Simulation summary

| Crystal | System | Functional | Remark | Result |
|---|---|---|---|---|
| amorphous In-Ga-O with In:Ga = 2:1 | In atom (neighbours O at 2.12, 2.14, 2.17, 2.23, 2.23 and 2.43 Å; nearest metal Ga at 3.13 Å; 4.7 Å from the defect) at an O vacancy (charge +1; the missing O was bonded to 2 In and 1 Ga; nearest metals Ga at 1.8 Å, In at 2.1 Å, In at 2.3 Å, In at 3.2 Å and Ga at 3.3 Å) | HSE06 on r²SCAN geometries | a learned potential made the glass; the structure isn't a minimum in HSE06; it may ionize in a larger cell; this form is never the stable one in HSE06 | net s spin on the atom (in its PAW sphere) 0.005 electrons; net p spin on the atom (in its PAW sphere) 0.001 electrons; net d spin on the atom (in its PAW sphere) 0.000 electrons |
| H-covered GaAs(110) at a coverage of 4.4 H atoms/nm², starting from the clean surface | removal of one surface atom as GaH(g), 1.35 nm² cell | RPBE//r²SCAN+rVV10 | not checked against measurements; an upper bound | removal energy (at the easiest site found, with any ligands taken from the surface) 3.08 eV |